Simulation summary

| compound | space group | system | functional | remark | result |
|---|---|---|---|---|---|
| amorphous InGaZnO4 (a-InGaZnO4) | - | O atom (neighbours Ga at 1.85 Å (which has 4 O), Zn at 1.89 Å (3 O), Zn at 1.98 Å (4 O); 3.93 Å from the defect) at an O vacancy (charge +2; the missing O was bonded to 2 Ga and 1 Zn; nearest metals Zn at 1.8 Å, Ga at 2.2 Å, Ga at 2.3 Å, Zn at 2.9 Å and Zn at 3.4 Å), 1 eV line broadening, absolute energy scale set by the measured peak of ZnO | LAK with a full core hole on r2SCAN geometries | not checked against measurements; a learned potential made the glass | O K-edge XANES peak height (absolute cross section, peak 1 of 3) 0.72 Mb; maximum cross-section σ_max of O K-edge absorption peak 2 of 3 1.09 Mb; maximum cross-section of the 3rd of 3 peaks in the O K-edge absorption spectrum 0.45 Mb |
| zircon-type ZrSiO4 | - | Au substitutional on Si | hybrid DFT (HSE06) | spin-orbit coupling matters here, and is left out; less sure for a partly filled d or f shell; the host's gap may be too narrow | E(2-/3-) - E_VBM 4.04 eV; E_CBM - E(2-/3-) 2.41 eV |
| Hf_ad on Al-terminated D0_22-Al3Hf(101) | - | non-reconstructed surface, lowest-γ termination | PBEsol + transition-state theory with r2SCAN vibrations | the same calculation in r2SCAN missed its lab check on pure metals' adatoms; its lowest form is Hf on Al's site plus Al adatom | log10 of the surface-defect hopping diffusivity in cm²/s at 300 °C, parallel to [010] -11.7; log10 of the surface-layer thickness–diffusivity product for mass transport (δD, cm^3 s^-1), 100 °C, along [010], at exact stoichiometry -43.6; log10 of the surface-layer thickness–diffusivity product for mass transport (δD, cm^3 s^-1), 300 °C, along [010], at exact stoichiometry -32.2; log10 of the surface-layer thickness–diffusivity product for mass transport (δD, cm^3 s^-1), 400 °C, along [010], at exact stoichiometry -29.0 |
| amorphous SiO2 surface with a Si-CH3 density of 4.1 nm⁻² | - | reaction SiMe3(NMe2) → SiMe3* + NMe2* (opening one of the surface's Si-O bonds; SiMe3(NMe2) = (dimethylamino)trimethylsilane), in-plane cell area 1.45 nm², pressure of the gas 10 Pa | transition-state theory on ωB97M-V//r2SCAN+rVV10 | r2SCAN+rVV10 missed its lab check on sticking probabilities; a higher saddle may lie on the way; an unconfirmed saddle; may include the release of crowding strain; one patch of a glass that a learned potential made; the product can fall back, so it assumes a further step that takes 1 s; the slab may have a lower form; with estimated vibrations | log₁₀ of the net reaction rate per surface site (s⁻¹) at 150 °C, side reactions ignored -24.7; log₁₀ of the net reaction rate per surface site (s⁻¹) at 250 °C, side reactions ignored -22.9; log₁₀ of the net reaction rate per surface site (s⁻¹) at 350 °C, side reactions ignored -21.7; log₁₀ of the net reaction rate per surface site (s⁻¹) at 450 °C, side reactions ignored -20.7 |
| Rh(SiH3)(CO)4(g) dissociating to Rh(CO)4(g) and SiH3(g) | - | - | ωB97M-V//ωB97X-D3(BJ) | not checked against measurements | energy required to break the bond at T = 0 K 2.75 eV |
| aqueous cleavage of the Si-Si bond of SiH2(OH)-SiH2PH2 (a cluster model of phosphorus-doped silicon) by HF2⁻ | - | 3 additional explicit water molecules, 1 M etchant, associative mechanism | DLPNO-CCSD(T)/CBS//B3LYP-D4 plus ωB97M-V/SMD solvation | this method missed its lab check; the change with temperature is unreliable | log10(k_Eyring/s⁻¹) per bond at 80 °C with 1 mol/L etchant 0.0 |
| MoSi2 | - | step edge parallel to [1-11] between (110) terraces, C11b structure, unreconstructed, one layer high, from the vicinal (3 2 -1) surface with terraces 9.8 Å wide, third lowest-energy edge termination in PBEsol at midway chemical potentials, whose least coordinated atom is Mo with 5 neighbours, with 1 fewer Si atom per period than the crystal and its terraces would have | LDA on rescaled PBEsol geometries | the same calculation in r2SCAN+rVV10 missed its lab check | step energy per repeat unit at the midpoint of the pure-element chemical potential limits 1708 meV; step energy per unit length at chemical potentials midway between the pure-element limits 379.5 meV/Å; ledge energy per edge period in equilibrium with a pure molybdenum reservoir 1272 meV; ledge energy per edge period in equilibrium with a pure silicon reservoir 2144 meV |
| TaSi2 | P6222 | dissolved Ru, rich limits set by the pure elements or spontaneous vacancies, ignoring other compounds | DFT (r2SCAN) | this method missed its lab check; this route is in doubt | equilibrium E_a for Ta-vacancy-assisted diffusion from the ground-state site, Ta-rich 9.05 eV; activation energy for Ta-vacancy-mediated diffusion at equilibrium under Si-rich conditions, referenced to the most stable site 7.67 eV |
| HfO2(-111) (monoclinic, hydroxylated, 2.3 terminal OH nm⁻² + 2.3 bridging OH nm⁻²) | - | N atom (bonded to 2 C and Hf, and to Hf of the surface; one of 2 alike) of intact adsorbed Hf(NEtMe)4, surface coverage 0.76 nm⁻² | HSE06 ΔSCF on r2SCAN+rVV10 geometries | not checked against measurements | N 1s CLS (reference: N bound to 2 C and 1 Hf in gas-phase TEMAHf) -0.08 eV |
| clean Ru(0001) | - | RuO4 adsorbed on a full inhibitor layer of ethanethiol (bound by EtSH → C2H5S* + ½ H2; 6.3 per nm²), in-plane cell area 1.57 nm², pressure of the gas 10 Pa | transition-state theory on optB88-vdW//r2SCAN+rVV10 | not checked against measurements; each molecule is taken to wait as the bound ion; it binds more strongly between the inhibitors; the adsorbed precursor is ionized, so this holds only at about one per cell; with estimated vibrations | base-10 logarithm of the equilibrium fractional coverage of the intact adsorbate at 250 °C, without reactions -1.1 |
| Bi monomer on monolayer MoS2 | - | - | DFT (PBEsol) | the same calculation in r2SCAN+rVV10 missed its lab check on barriers; the program warned about an electronic state | hopping barrier along the easiest diffusion direction 0.059 eV |
| gaseous Ni(CO)(CNMe) | - | name: carbonyl(methyl isocyanide)nickel | B2GP-PLYP-D3(BJ)//ωB97X-D3(BJ) | not checked against measurements; spin-contaminated | adiabatic electron affinity (AEA) -0.21 eV; anion VDE 0.34 eV |
| bare Mo(110) | - | reaction MoO2Cl2 → MoO2Cl* + Cl* at a full inhibitor layer of methoxytrimethylsilane (bound by SiMe3(OMe) → SiC4H11O* + ½ H2; 2.6 per nm²), 1.54 nm² cell | optB88-vdW//r2SCAN+rVV10 | not checked against measurements; an unconfirmed saddle | E_TS − E(separated reactants) -4.11 eV; energy barrier with respect to the adsorbed state 0.06 eV |
| adsorbed Ca atom on the mixed Ca/Si termination of R-3m CaSi2(10-11) | - | non-reconstructed surface, lowest-γ termination | RPBE | the same calculation in r2SCAN missed its lab check on pure metals' adatoms; a lower path may exist; uses lower magnetic states in which it wasn't relaxed; this ideal face wouldn't be stable in equilibrium | migration energy perpendicular to [010] 2.13 eV; Q_⊥ (E_f + E_m) for diffusion perpendicular to [010], stoichiometric crystal at 300 °C 2.60 eV |
| a-InZnO (In:Zn = 1:3) | - | O atom (bonded to 1 In and 3 Zn; 3.40 Å from the defect) at an O vacancy holding one H (charge -1; as H on metal; the missing O was bonded to 1 In and 3 Zn; nearest metals Zn at 1.5 Å, Zn at 1.7 Å, Zn at 1.8 Å, Zn at 2.6 Å and Zn at 2.9 Å) | LAK on r2SCAN geometries | such values missed their lab check; a learned potential made the glass; metals trap two of the electrons, and in HSE06 such forms are almost never as stable as charge +1 | ¹⁷O quadrupole coupling constant (C_Q) -2.30 MHz |
| HI on Si-terminated RhSi(011) in the MnP structure, indexed with b < a < c | - | - | detailed balance with unit sticking on optB88-vdW//rev-vdW-DF2 | the same calculation in rev-vdW-DF2 missed its lab check on binding energies; some starts fell apart, so it may be short-lived | log₁₀ of the desorption rate coefficient in s⁻¹ at 200 °C 9.9; log₁₀ of the desorption rate coefficient in s⁻¹ at 300 °C 10.7; log₁₀ of the desorption rate coefficient in s⁻¹ at 400 °C 11.2 |
| SiO2 (nitrided) on SiC (4H polytype, polar planes) | - | Si atom (bonded to 4 O at 1.59 to 1.65 Å; 3.4 Å from the defect's centre; 2.3 Å into the amorphous SiO2 from the interface at the C face (000-1) of 4H-SiC) at interstitial O (charge +1; spin moment 1 μB; 0.8 Å into the 4H-SiC from the interface at the C face (000-1) of 4H-SiC) in a stack | HSE06 ΔSCF | atoms' shifts narrowly missed their lab check; one small model of the interface; the mean of any spin-split line; a lower structure may be missing; the frozen core made Si's shifts 12% too large in test molecules | Si 2p core-level shift relative to the same atom in the defect-free structure 0.90 eV |
| rutile TiO2/ZrO2 (101) superlattice | - | cation planes per layer: 1/1, stress: zero, SG Pc, axes: ideal rutile | r2SCAN+rVV10 | this method missed its lab check; the cell is polar, so this may be a frozen ferroelectric's response; undoped rutile TiO2 comes out much too soft | soft TO mode frequency for E ∥ a 99 cm-1; soft phonon frequency for polarization along b 153 cm-1; soft phonon frequency for polarization along c 239 cm-1; fractional soft-mode contribution to ε_ion along a 0.16; relative weight of the soft mode in the phonon part of the permittivity (E ∥ b) 0.14; soft-mode share of the c-axis lattice permittivity 0.49 |
| amorphous SiBCN network in which 8% of the atoms are hydrogen (simulation cell Si28B24N54C8H10) | - | reaction Si-N + H2 → Si-H + H-N of one molecule with one Si-N bond, at one representative 1.77 Å Si–N bond, attacked Si coordinated by 4 N, leaving N by 1 B and 2 Si at 110° and 130° to that bond | PBE0-D3(BJ) on r2SCAN+rVV10 geometries | the same calculation in r2SCAN+rVV10 missed its lab check on reaction energies; the glass is a bond-switching model; other bonds change too; this glass's gap and easiest reactions may be those of defects; the attacked bond doesn't fully break | Δ_rE relative to the infinitely separated molecule and glass, negative if exoergic 0.77 eV |
| adsorbed SiO on Co/Si-terminated CoSi(100) | - | - | RPBE//rev-vdW-DF2 | the same calculation in rev-vdW-DF2 missed its lab check | adsorption energy E_ads (negative = bound) -1.96 eV; E_form (ref. H2O(g), SiH4(g), H2(g)) -0.60 eV |
| gas-phase reaction GaMe3(OMe2) → GaMe3 + Me2O | - | - | CCSD(T)//PBE0-D3(BJ) | - | DH_298 (bond dissociation enthalpy) 56.2 kJ mol⁻¹ |
| bixbyite In2O3 | Ia-3, #206 | Li substitutional on In, In site type: 6 × O at mean 2.19 Å, spin polarization 1 μB at q = +1 and 0 μB at q = 0 | HISS | the same atoms are lower as another defect; such values missed their lab check | FWHM at 0 K of the luminescence from electron capture by a centre of charge +1 0.50 eV |
| Cl2 adsorbed on Cl-terminated Si(100)-(2×1) with one Cl per dimer atom | - | coverage 0.85 × 10¹⁴ cm⁻², molecular state | r2SCAN+rVV10 | at best metastable, as a reacted form is lower in r2SCAN+rVV10 | surface distortion energy 0.00 eV; deformation energy of the adsorbate 0.00 eV; interaction energy (E_int) of the distorted fragments, adsorbate and surface -0.18 eV; adsorption energy contribution from nonlocal vdW correlation -0.12 eV; ΔE_ZPE on adsorption 0.01 eV; highest harmonic ν̃ of the adsorbate 550 cm-1 |
| W(110) with 3.5 Cl per nm² on its terrace | - | etch step *WOCl3 + *Cl → WOCl4(g) (the W is an adatom, and takes Cl from the terrace), 1.13 nm² cell | r2SCAN+rVV10 | not checked against measurements; the initial surface has a lower form | energy change of reaction through to fully separated products 5.94 eV |
| perovskite SrTiO3 with 2 Er substituting for Ti and 1 O vacancy per 4 formula units | - | lowest-energy configuration found, zero stress, space group Pm, pseudocubic axes a ≤ b ≤ c, single-domain response at 0 K and constant strain | r2SCAN+rVV10 with PBEsol's Born charges and ε∞ | this method missed its lab check; omits the quantum motion that keeps real SrTiO3 non-polar | average static permittivity ⟨ε_s⟩ 21.8; static dielectric constant along a 25.1; static dielectric constant along b 22.3; static dielectric tensor component ε_cc 18.1 |
| the gas-phase dissociation MoCp2Me2⁻ → MoCpMe2⁻ + Cp | - | - | ωB97M-V//ωB97X-D3(BJ) | not checked against measurements; a ground state's spin is unsure | 0 K dissociation energy 2.92 eV |
| amorphous multicomponent oxide with In, Ga and Zn cations in a mole ratio of 1:4:1 | - | Ga atom (neighbours O at 1.86, 1.87, 2.00 and 2.09 Å; nearest metal Ga at 3.01 Å; 1.81 Å from the defect) with the most spin in its sphere at an O vacancy (charge +1; the missing O was bonded to 3 Ga; nearest metals Ga at 1.8 Å, Ga at 2.0 Å, Ga at 2.2 Å, Ga at 3.1 Å and Zn at 3.1 Å) | DFT (r2SCAN) | a learned potential made the glass; it may ionize in a larger cell; this form is never the stable one in HSE06 | site-projected s spin magnetisation (PAW sphere) 0.117 electrons; p-orbital spin population in the atom's PAW sphere 0.079 electrons; spin-up minus spin-down d occupation in the atom's PAW sphere 0.003 electrons |
| cubic diamond (C) | - | N in an interstitial position, in the q = +1 charge state | PBEsol (partly with r2SCAN force constants) + T-matrix | not checked against measurements; from a small supercell, whose images affect the defect strongly; the force constants are rough | phonon frequency at the scattering resonance 8.9 THz |
| unsupported (001) thin film of I41/amd anatase TiO2 with a thickness of 6 metal-atom layers | - | ε_∥ = -2% (biaxial), no surface passivation | HSE06 on r2SCAN+rVV10 geometries | not checked against measurements | surface energy per unit area (mean of both faces, relative to the equally strained crystal) 1.02 J/m^2; unsigned vacuum potential jump ΔV_vac between opposite faces 0.00 eV |
| gaseous InEt2Cl | - | name: chlorodiethylindium | ωB97M-V//ωB97X-D3(BJ) | - | ΔE for cation relaxation from the neutral equilibrium structure -0.78 eV |
| isolated Ar⁰–Zn⁰ atom pair | - | most stable electronic state found, E = 0 for the dissociated atoms | scalar-relativistic LDA | not checked against measurements | interaction energy at a separation of 0.2 Å 10115.1 eV; interaction energy at a separation of 0.25 Å 6247.8 eV; interaction energy at a separation of 0.3 Å 4018.6 eV; interaction energy at a separation of 0.35 Å 2708.3 eV; interaction energy at a separation of 0.4 Å 1910.8 eV; interaction energy at a separation of 0.45 Å 1398.6 eV |
| bare GaAs(110) | - | C atom (bonded to 3 H and Si; one of 3 alike) of intact adsorbed SiMe3(NMe2), coverage 0.74 per nm² | r2SCAN+rVV10 | - | carbon–hydrogen bond length 1.09 Å; carbon–silicon bond length 1.86 Å; vertical distance above the highest heavy atom of the adsorbate-free surface 3.3 Å |